When At2 Mn1 O6 in P2_1, #4 is calculated with r2SCAN+U, the magnetic moment is 0.00 μB per atom. When MnF3 in P4/m is calculated with r2SCAN+U, the magnetic moment is 1.00 μB per atom.